Relaxed structures from a DFT study of F at the Σ11 (113)[1-10] symmetric tilt grain boundary in fcc Al

They can include metastable forms and reference structures, such as a clean host or a free molecule. Learned potentials proposed many of the starting structures, and made any amorphous part.

A bicrystal and its third vector (Al153F), relaxed in r2SCAN:
154
Lattice="9.8863 4.6841 -0.0051 0 9.3683 -0.0102 0.0001 -0.0294 26.8886" pbc="T T T"
Al 2.125 2.363 -0.003
Al 4.948 2.363 0.008
Al 0.707 7.045 0.001
Al 3.536 7.046 -0.003
Al 6.366 7.045 -0.004
Al 9.187 7.048 -0.004
Al 7.772 11.732 -0.004
Al 2.123 4.904 1.332
Al 4.949 4.904 1.332
Al 7.774 4.903 1.33
Al 0.712 9.588 1.321
Al 3.536 9.589 1.331
Al 6.361 9.588 1.331
Al 9.185 9.587 1.33
Al 0.71 2.765 2.471
Al 3.536 2.766 2.469
Al 7.775 7.45 2.465
Al 2.123 7.453 2.47
Al 4.95 7.453 2.465
Al 6.362 12.133 2.466
Al 9.184 12.134 2.465
Al 0.712 5.331 3.72
Al 3.536 5.332 3.712
Al 6.361 5.331 3.715
Al 9.185 5.333 3.715
Al 2.124 10.016 3.706
Al 4.949 10.016 3.716
Al 7.774 10.017 3.715
Al 2.123 3.2 4.898
Al 4.949 3.2 4.908
Al 0.71 7.884 4.896
Al 3.536 7.886 4.895
Al 6.363 7.884 4.89
Al 9.188 7.881 4.894
Al 7.771 12.566 4.894
Al 0.715 1.074 6.127
Al 2.124 5.761 6.115
Al 4.949 5.761 6.115
Al 7.775 5.754 6.119
Al 3.536 10.444 6.119
Al 6.358 10.443 6.127
Al 9.184 10.439 6.119
Al 0.721 3.632 7.328
Al 3.536 3.634 7.32
Al 6.352 3.632 7.333
Al 2.125 8.319 7.31
Al 4.948 8.319 7.305
Al 7.776 8.312 7.305
Al 9.183 12.996 7.305
Al 0.706 6.186 8.525
Al 3.536 6.19 8.529
Al 6.367 6.186 8.52
Al 9.189 6.183 8.535
Al 7.77 10.868 8.535
Al 2.121 1.512 8.554
Al 4.952 10.881 8.554
Al 7.778 4.046 9.72
Al 0.708 8.729 9.72
Al 6.365 8.729 9.715
Al 9.181 8.73 9.709
Al 3.536 8.773 9.706
Al 2.141 4.062 9.77
Al 4.931 4.063 9.781
Al 2.106 6.618 10.917
Al 4.967 6.618 10.917
Al 0.715 1.922 10.982
Al 3.537 1.998 11.041
Al 7.79 6.601 10.954
Al 6.358 11.29 10.982
Al 9.169 11.285 10.954
Al 9.175 4.447 12.115
Al 0.714 4.458 12.099
Al 6.359 4.458 12.104
Al 2.122 9.142 12.101
Al 4.951 9.142 12.096
Al 7.784 9.131 12.105
F 3.537 5.217 13.203
Al 0.7 6.982 13.439
Al 6.374 6.982 13.434
Al 9.172 6.958 13.443
Al 3.537 7.067 13.396
Al 7.788 11.642 13.443
Al 2.101 2.233 13.468
Al 4.973 11.601 13.468
Al 3.537 4.296 14.763
Al 0.712 4.39 14.774
Al 6.362 4.39 14.779
Al 9.178 4.408 14.79
Al 2.122 9.101 14.783
Al 4.952 9.101 14.778
Al 7.782 9.093 14.78
Al 0.698 1.854 15.924
Al 2.135 6.533 15.91
Al 4.939 6.533 15.91
Al 7.761 6.54 15.914
Al 6.376 11.223 15.924
Al 9.199 11.224 15.914
Al 3.537 1.831 15.97
Al 2.123 3.965 17.167
Al 4.951 3.965 17.177
Al 7.774 3.976 17.175
Al 0.714 8.659 17.165
Al 3.537 8.654 17.173
Al 6.36 8.659 17.16
Al 9.186 8.66 17.165
Al 0.715 6.106 18.344
Al 3.537 6.104 18.349
Al 6.359 6.106 18.339
Al 9.178 6.107 18.345
Al 7.783 10.791 18.345
Al 2.119 1.417 18.356
Al 4.955 10.785 18.356
Al 0.711 3.55 19.579
Al 3.537 3.549 19.573
Al 6.363 3.55 19.585
Al 2.124 8.235 19.573
Al 4.95 8.235 19.568
Al 7.775 8.236 19.571
Al 9.185 12.92 19.571
Al 0.709 0.995 20.761
Al 2.123 5.679 20.762
Al 4.951 5.679 20.762
Al 7.773 5.682 20.76
Al 3.537 10.359 20.763
Al 6.365 10.364 20.761
Al 9.187 10.366 20.76
Al 2.123 3.125 21.989
Al 4.951 3.125 22
Al 0.71 7.808 21.994
Al 3.537 7.81 21.987
Al 6.363 7.808 21.989
Al 9.183 7.81 21.992
Al 7.777 12.494 21.992
Al 0.712 5.261 23.173
Al 3.537 5.262 23.167
Al 6.362 5.261 23.168
Al 9.184 5.264 23.169
Al 2.123 9.945 23.158
Al 4.95 9.945 23.168
Al 7.776 9.948 23.169
Al 0.71 2.7 24.423
Al 3.537 2.699 24.416
Al 2.123 7.384 24.421
Al 4.951 7.384 24.416
Al 7.774 7.386 24.418
Al 6.364 12.068 24.418
Al 9.186 12.07 24.418
Al 0.713 9.523 25.541
Al 2.125 4.839 25.552
Al 4.949 4.839 25.552
Al 7.774 4.84 25.552
Al 3.537 9.521 25.554
Al 6.36 9.523 25.552
Al 9.186 9.524 25.552
